DFT results

Compound  Space group  System  Theory  V/N [Å³/atom]
Ge6STe5  No. 1  +0.5% biaxial strain in the (001) plane  DFT (PBEsol)  25
Hg2Pb6S3Se5  No. 6  -  DFT (PBEsol)  27